Simulation summary

crystal; case; method; remark; quadrupole coupling C_Q of ¹⁷O [MHz]; field-gradient asymmetry η
low-density amorphous structure of InGaZnO4 at 5.53 grams per cubic centimetre; "O atom (bonded to 1 In, 2 Ga and 1 Zn; to 1 In and 2 Ga without the defect; 3.12 Å from the defect) at interstitial H (charge +1; as a hydroxyl; nearest metals Zn at 2.6 Å, In at 2.7 Å, In at 2.8 Å, Ga at 3.2 Å and Ga at 3.2 Å)"; DFT (r2SCAN); "such values missed their lab check; a learned potential made the glass; includes a lasting rearrangement of the glass"; 4.51; 0.66